First-principles data

Compound; Symmetry; Case; Functional; Remark; Result
HfWCSi; R3m; -; TPSS; -; "density of states N(E) averaged over approximately EF ± 0.2 eV 0.299 states/eV per atom; mean Fermi velocity ⟨vF⟩ 3.607 10⁵ m/s"
YI3; -; 2D form; r2SCAN; -; reciprocal of the direction-averaged inverse hole effective mass 0.679 m0
RhCo7; I4/mmm; -; TM; -; "density of states N(E) averaged over approximately EF ± 0.2 eV 1.161 states/eV per atom; spin polarisation near the Fermi level -78.45 %; maximum atom-resolved spin moment 1.891 Bohr magnetons"
Pt15Fe4Mn; P4/mmm; -; PET-OMat-S (machine-learned potential); -; cell volume per atom 15.0 Å³ per atom
RhNaAs; P213; on the lattice of SrRhAs; HSE06; -; calculated energy gap 0.00 eV
Pd2LaIn; R-3m; -; vdW-DF-cx; doubtful: it includes the strain energy of another functional's geometry; heat of formation -0.76 eV/atom
ScTiPd6; P4/mmm; -; PET-OMat-S (machine-learned potential); -; incompressibility 157 GPa
Ta6V6PdPt3; R3; -; OFR2; -; density of states N(E) averaged over approximately EF ± 0.4 eV 1.152 states/eV per atom
MnAl2B2; P4/mbm; -; SevenNet-0 (machine-learned potential); -; "isotropic shear modulus μ (Hill approximation) 73.86 GPa; E_Hill 197.5 GPa; c11 352.4 GPa; c12 201.7 GPa; c13 105.1 GPa; c33 312.4 GPa"
RhCa3O6; Fm-3m; -; PBEsol; -; heat of formation -1.94 eV/atom
Ni2PtFe5; I4/mmm; -; PET-OMat-S (machine-learned potential); -; incompressibility 154 GPa
ZnNi4Sc; F-43m; -; PBEsol; -; "density of states N(E) averaged over approximately EF ± 0.2 eV 0.638 states/eV per atom; isotropic shear modulus μ (Hill approximation) 77.54 GPa; E_Hill 202.2 GPa; c11 254.3 GPa; c12 130.7 GPa; c44 90.25 GPa"